DFT (r2SCAN) predicts that CdMg3TeS3 (space group R3m) (+0.5% [11-20] uniaxial strain) has a cell length a of 8.365 angstrom, a c-axis lattice parameter of 10.17 angstrom, a ρ of 3.295 g/cc, an average nearest-neighbor distance of 2.524 angstrom, a minimum first-shell distance around Mg of 2.481 angstrom and a largest Mg–ligand distance in the first coordination shell of 2.718 angstrom.
DFT (r2SCAN) predicts that ordered In0.5Al0.5N (space group P3m1) has a cell length a of 3.309 angstrom, a c-axis lattice parameter of 5.456 angstrom, a ρ of 5.450 g/cc, an average nearest-neighbor distance of 1.951 angstrom, a minimum first-shell distance around Al of 1.859 angstrom and a largest Al–ligand distance in the first coordination shell of 1.987 angstrom.
DFT (PBEsol) gives Si5C3Ge2 (space group I-4m2) a cell length a of 3.331 angstrom, a c-axis lattice parameter of 24.87 angstrom, a ρ of 3.871 g/cc and an average nearest-neighbor distance of 2.045 angstrom.
DFT (r2SCAN) predicts that Al4GaInPd4 (space group C2/m) (at 3 GPa) has a cell length a of 12.70 angstrom, a b of 4.270 angstrom, a c-axis lattice parameter of 7.441 angstrom, a ρ of 7.287 g/cc, an average nearest-neighbor distance of 2.501 angstrom and a minimum first-shell distance around Al of 2.472 angstrom.